a-GaZnO (Ga:Zn = 1:1), O atom (bonded to 1 Ga and 2 Zn; 2.75 Å from the defect) at an O vacancy (charge +2; the missing O was bonded to 4 Zn; nearest metals Zn at 2.3 Å, Zn at 2.5 Å, Zn at 2.7 Å, Zn at 2.7 Å and Ga at 3.3 Å) by HSE06 on r²SCAN geometries (remark: such values missed their lab check; a learned potential made the glass) -> ¹⁷O C_Q 5.94 MHz
4H-SiC (P63mc), Ga on Si's site next to Mg on Si's site, in its lowest form at each charge by HSE06 (remark: the pair may not be bound; not checked against measurements) -> ΔE$_{f}$ (q = -2, E$_{F}$ = E$_{VBM}$) at a hydrostatic volume change ΔV/V$_{0}$ = -1.5% 274 meV, ΔE$_{f}$ (q = -2, E$_{F}$ = E$_{VBM}$) at a hydrostatic volume change ΔV/V$_{0}$ = +1.5% -272 meV, E$_{form}$(ε$_{biax}$ = -2%) − E$_{form}$(ε$_{biax}$ = 0), (001) plane, q = -2, E$_{F}$ = E$_{V}$ 634 meV, E$_{form}$(ε$_{biax}$ = +2%) − E$_{form}$(ε$_{biax}$ = 0), (001) plane, q = -2, E$_{F}$ = E$_{V}$ -984 meV, formation enthalpy change of the defect in charge state -2 with uniaxial loading along [100] to -1% strain, preferred orientation, Fermi energy at the valence-band edge 17 meV, formation enthalpy change of the defect in charge state -2 with uniaxial loading along [100] to +1% strain, preferred orientation, Fermi energy at the valence-band edge -238 meV
low-density amorphous InGaZnO$_{4}$ (5.24 g/cm³), O atom (bonded to 3 In; 3.69 Å from the defect) at interstitial H (charge +1; as a hydroxyl; nearest metals Zn at 2.5 Å, In at 2.7 Å, Zn at 3.0 Å, Zn at 3.1 Å and Ga at 3.4 Å) by r²SCAN (remark: such values missed their lab check; a learned potential made the glass; includes a lasting rearrangement of the glass) -> ¹⁷O C_Q 6.07 MHz, quadrupolar asymmetry 0.12
bulk AlSb (F-43m) in which 1.56% of the aluminum sites are occupied by germanium (impurity density 2.7×10²⁰ cm⁻³), neutral dopants in a periodic supercell, lattice constants fixed at the undoped r2SCAN+rVV10 values, without SOC by TASK on r²SCAN geometries (remark: not checked against measurements) -> L-valley energy relative to the conduction band minimum in the undoped host 0.373 eV, conduction valley shift (E$_{L}$ − E$_{c}$)_doped − (E$_{L}$ − E$_{c}$)_undoped 0.003 eV, energy of the Γ valley above the CBM (undoped) 0.956 eV, doping-induced shift of the Γ valley relative to the conduction band edge -0.017 eV
β-Si$_{3}$N$_{4}$(0001) surface with 6.0 OH and 6.0 NH groups per nm², Zr atom (in C8H25N4Zr; bonded to 4 N, and to O of the surface) of reacted Zr(NMe2)4 (turned into C8H25N4Zr (with H from the slab, on O)), surface concentration Γ = 0.67 nm⁻² by PBEsol ΔSCF on r²SCAN+rVV10 geometries (remark: its lab check passed, but had no case like this; the surface is metastable, as it has a lower form; its calibration, in a metal, may not carry over; other products may be lower; less sure for a transition metal in a compound) -> E$_{B}$(Zr 3d5/2) (adsorbate-free surface E$_{vac}$ = 0, calibrated to one experimental line) 185.99 eV
monoclinic HfO$_{2}$ (P2$_{1}$/c, No. 14), N-N pair (N$_{\mathrm{O}}$–N$_{\mathrm{O}}$), lowest-energy configuration for each charge state by DD-r²SCAN (remark: not checked against measurements) -> transition level ε(4+/3+) measured from the VBM 1.65 eV, linear pressure coefficient of ε(+4/+3) − E$_{VBM}$ -20 meV/GPa, pressure coefficient of E$_{C}$ − ε(+4/+3) 28 meV/GPa
wurtzite AlN (P6$_{3}$mc, No. 186), Zr-Mg pair (Zr$_{\mathrm{Al}}$–Mg$_{\mathrm{Al}}$), q = +1, S = 1/2, approximate Cs symmetry by HSE06 -> total net spin on aluminum atoms -0.01 electrons, total net spin on magnesium atoms 0.03 electrons, total net spin on nitrogen atoms 0.98 electrons, total net spin on zirconium atoms 0.00 electrons
MoSi$_{2}$ (I4/mmm, No. 139), Mo-site Y (Y$_{\mathrm{Mo}}$) by r²SCAN -> Y Bader charge 1.30 e, magnetic moment on the Y atom 0 μB, defect relaxation volume 14.7 Å3, shortest Y-Si interatomic distance 2.70 Å, shortest Y-Mo interatomic distance 3.22 Å